Simulation summary

GGA-PBEsol run on tetragonal AgCuSn in I4/mmm finished: cell parameter a = 4.122 Å, c-axis lattice parameter = 12.59 Å, density = 9.006 g/cc, nearest-neighbor distance averaged over all atoms = 2.693 Å, minimum distance between any two atoms = 2.655 Å
r²SCAN+D3(BJ) run on CdI2-type magnesium diiodide in P-3m1, ultrathin sheet, 4 monolayers finished: cleavage energy E_cl = 0.19 J m-2
GGA-PBE run on rhombohedral ordered Sc0.5Al0.5N in R-3m, (11-20)-oriented surface, 4.6 Å thick film finished: ionization potential = 3.64 eV
GGA-PBE run on hexagonal CoCu in P-6m2, (11-20)-oriented surface, 8.6 Å thick film (remark: doubtful: it includes the strain energy of another functional's geometry) finished: surface formation energy = 2.40 J m-2